First-principles data

Compound; System; Method; Remark; Result
α-cristobalite SiO2(101) with 4.9 single silanols per nm²; "etch step (*CH2)(*O)2SiF + CH3F(g) → (*O)2SiF2 + *CH2(CH3) (CH3F breaking the Si-C back bond; CH2 in place of one of the site's O neighbours), 1.63 nm² cell"; transition-state theory on rev-vdW-DF2//r2SCAN+rVV10; r2SCAN+rVV10 missed its lab check on barriers; "log10 of the rate per empty site in s⁻¹ for gas-phase reactant at 1 Torr crossing the barrier at 25 °C -44.2; log10 of the rate per empty site in s⁻¹ for gas-phase reactant at 1 Torr crossing the barrier at 250 °C -24.3; log10 of the rate per empty site in s⁻¹ for gas-phase reactant at 1 Torr crossing the barrier at 600 °C -13.5; log10 k (k in s⁻¹) at 25 °C, starting from the adsorbed state -38.8; log10 k (k in s⁻¹) at 250 °C, starting from the adsorbed state -17.2; log10 k (k in s⁻¹) at 600 °C, starting from the adsorbed state -5.6"
H-covered Si(111) with one adatom bound to each topmost Si; etch step (*Si)3Si(OH) + HF(g) → (*Si)2SiF(OH) + *SiH (HF breaking the Si-Si back bond), 1.15 nm² surface cell; transition-state theory on RPBE//r2SCAN+rVV10; r2SCAN+rVV10 missed its lab check on barriers; "log10 reaction rate (s⁻¹ per free site, from gas, 1 Torr, 25 °C) -26.4; log10 reaction rate (s⁻¹ per free site, from gas, 1 Torr, 250 °C) -13.9; log10 reaction rate (s⁻¹ per free site, from gas, 1 Torr, 600 °C) -7.2; log₁₀ of the surface reaction rate constant k (s⁻¹) from the adsorbed state at 25 °C -20.3; log₁₀ of the surface reaction rate constant k (s⁻¹) from the adsorbed state at 250 °C -6.6"